DFT results

[DD-r2SCAN] wurtzite gallium nitride, O_N–Mn_Ga, most stable configuration of each charge state (remark: not checked against measurements): lowest principal value of the force dipole tensor at defect charge q = 0 (positive when it dilates the crystal) = 4.5 eV, intermediate principal elastic dipole component, charge 0 (sign convention: positive = expansive) = 5.2 eV, elastic dipole tensor, max. principal value (q = 0, > 0 for expansion) = 5.9 eV
[DD-r2SCAN] α-quartz silica, P_Si–Mg_Si, most stable configuration of each charge state (remark: the supercell may bias an open shell's anisotropy; not checked against measurements): lowest principal value of the force dipole tensor at defect charge q = 0 (positive when it dilates the crystal) = -1.2 eV, intermediate principal elastic dipole component, charge 0 (sign convention: positive = expansive) = 0.7 eV, elastic dipole tensor, max. principal value (q = 0, > 0 for expansion) = 6.7 eV